First-principles data

α-cristobalite SiO2(101) with 4.9 single silanols per nm², reaction O-ZrI3* + H2O → O-ZrI2(OH)* + HI (co-reactant's ligand exchange; following O-H* + ZrI4 → O-ZrI3* + HI; the grafted Zr is bonded to one O and one OH of the surface), 1.63 nm² cell by r2SCAN+rVV10 (remark: this method missed its lab check on barriers) => activation energy Ea measured from the adsorbed state 1.11 eV, transition-state energy relative to the separated reactants 0.04 eV, back-reaction barrier from the surface-bound products 0.40 eV, overall energy barrier including desorption (largest rise from any state to a subsequent one) 1.20 eV
β-Si3N4(0001) functionalized with 6.0 NH2 and 6.0 NH per square nanometer, reaction N-H* + Ga(NMe2)3 → N-Ga(NMe2)2* + HNMe2 (first ligand exchange), cell area 1.50 nm² by HSE06-D3(BJ)//r2SCAN+rVV10 (remark: r2SCAN+rVV10 missed its lab check on barriers) => activation energy Ea measured from the adsorbed state 0.60 eV, transition-state energy relative to the separated reactants -0.62 eV, back-reaction barrier from the surface-bound products 1.04 eV, overall energy barrier including desorption (largest rise from any state to a subsequent one) 1.13 eV
otherwise clean germanium(111)-2×2 with adatoms, reaction Br* + H* → HBr(g) (recombinative desorption) at an adatom and the nearest rest atom (Ge-Br and Ge-H), 1.66 nm² supercell by RPBE//r2SCAN+rVV10 (remark: r2SCAN+rVV10 missed its lab check on barriers; no saddle was found) => ΔE‡ 1.15 eV
Si(100)-(2×1), with one H on each dimer atom, reaction Si-H* + VCl4 → Si-VCl3* + HCl (ligand exchange on a hydrogen-ended surface), 1.18 nm² cell by rev-vdW-DF2//r2SCAN+rVV10 (remark: not checked against measurements) => Ea from the adsorbed state 1.17 eV, transition-state energy relative to the separated reactants 0.80 eV, reverse barrier height with respect to the products in their adsorbed state 0.33 eV, overall energy barrier including desorption (largest rise from any state to a later one) 1.17 eV